Computed values

According to DFT (r2SCAN), an O atom (bonded to 1 In, 1 Ga and 2 Zn; 2.68 Å from the defect) at interstitial H (charge -1; as a hydroxyl; nearest metals In at 2.5 Å, Ga at 2.6 Å, In at 2.8 Å, In at 2.8 Å and Zn at 2.9 Å) in amorphous InGaZnO4 of low density (5.53 g/cm³) (remark: such values missed their lab check; a learned potential made the glass; it may ionize in a larger cell; metals trap two of the electrons, and in HSE06 such forms are almost never as stable as charge +1) has a ¹⁷O quadrupole coupling C_Q (eQV_zz/h) of 2.13 MHz and an EFG tensor asymmetry of 0.47.